DFT results

Q: What does HSE06 give for hexagonal NaNbO₂ [No. 194]?
A: The energy of formation is -2.32 eV per atom.